First-principles data

ωB97M-V//ωB97X-D3(BJ) run on reaction BHCl2(g) + e⁻ → BHCl⁻(g) + Cl(g) (remark: not checked against measurements) finished: thermochemical threshold energy at 0 K = 4.56 eV
PBE0-D3(BJ)//ωB97X-D3(BJ) run on gas-phase dissociative ionization e⁻ + Ga(CH2tBu)Cl2 → Ga(CH2tBu)Cl⁺ + Cl + 2 e⁻ (remark: not checked against measurements) finished: thermochemical threshold energy at 0 K = 10.86 eV
r²SCAN-D4//ωB97X-D3(BJ) run on the gas-phase ion-pair formation e⁻ + NbCl5(OH2) → NbCl5⁻ + H2O⁺ + e⁻ (remark: not checked against measurements) finished: thermochemical threshold energy at 0 K = 10.04 eV
r²SCAN-D4//ωB97X-D3(BJ) run on the gas-phase dissociative ionization e⁻ + Rh(acac)(chd) → Rh(chd) + acac⁺ (rearranged) + 2 e⁻, acac: acetylacetonato, chd: 1,3-cyclohexadiene (remark: not checked against measurements) finished: thermochemical threshold energy at 0 K = 13.12 eV
B2GP-PLYP-D3(BJ)//ωB97X-D3(BJ) run on the gas-phase ion-pair formation e⁻ + Al(O2CH)2 → Al(O2CH)⁺ + O2CH⁻ + e⁻ (remark: not checked against measurements) finished: thermochemical threshold energy at 0 K = 8.62 eV
r²SCAN-D4//ωB97X-D3(BJ) run on electron-impact ion-pair formation from gas-phase TaF2(NH2) yielding TaF2⁺ and NH2⁻ (remark: not checked against measurements) finished: thermochemical threshold energy at 0 K = 11.78 eV
ωB97M-V//ωB97X-D3(BJ) run on reaction B(GeH3)Cl2(g) + e⁻ → B(GeH3)Cl⁻(g) + Cl(g) (remark: not checked against measurements; a ground state's spin is unsure) finished: thermochemical threshold energy at 0 K = 4.03 eV
PBE0-D3(BJ)//ωB97X-D3(BJ) run on gas-phase dissociative ionization e⁻ + HfCl3(NEt2) → HfCl3⁺ + NEt2 + 2 e⁻ (remark: not checked against measurements) finished: thermochemical threshold energy at 0 K = 11.86 eV
PBE0-D3(BJ)//ωB97X-D3(BJ) run on gas-phase electron-impact dissociative ionization Pt(CO)2(OH2) + e⁻ → H2O⁺ + Pt(CO)2 + 2e⁻ (remark: not checked against measurements) finished: thermochemical threshold energy at 0 K = 12.54 eV
CCSD(T)//ωB97X-D3(BJ) run on gas-phase dissociative ionization e⁻ + GeHMe2Cl → GeMe2Cl⁺ + H + 2 e⁻ (remark: not checked against measurements) finished: thermochemical threshold energy at 0 K = 10.53 eV
PBE0-D3(BJ)//ωB97X-D3(BJ) run on gas-phase electron-impact dissociative ionization e + CoOCl → CoO⁺ + Cl + 2e (remark: not checked against measurements) finished: thermochemical threshold energy at 0 K = 12.71 eV
PBE0-D3(BJ)//ωB97X-D3(BJ) run on the gas-phase ion-pair formation e⁻ + TaCl4(dmae) → TaCl3(dmae)⁺ + Cl⁻ + e⁻, dmae: 2-dimethylaminoethoxo (remark: not checked against measurements) finished: thermochemical threshold energy at 0 K = 6.41 eV
PBE0-D3(BJ)//ωB97X-D3(BJ) run on the gas-phase dissociative ionization e⁻ + RuO3F → RuO3⁺ + F + 2 e⁻ (remark: not checked against measurements; the double hybrid and the other functionals disagree) finished: thermochemical threshold energy at 0 K = 13.95 eV
r²SCAN-D4//ωB97X-D3(BJ) run on the gas-phase dissociative ionization e⁻ + IrCp(CO) → Ir(CO) + Cp⁺ + 2 e⁻ (remark: not checked against measurements; a ground state's spin is unsure) finished: thermochemical threshold energy at 0 K = 11.41 eV
ωB97M-V//ωB97X-D3(BJ) run on loss of F⁻ from C5F12 on gas-phase electron attachment to leave neutral CF3CF2CFCF2CF3, parent molecule: perfluoropentane (remark: not checked against measurements) finished: thermochemical threshold energy at 0 K = 1.50 eV
ωB97M-V//ωB97X-D3(BJ) run on reaction CF3Br(g) + e⁻ → CF2Br⁻(g) + F(g) (remark: not checked against measurements) finished: thermochemical threshold energy at 0 K = 2.92 eV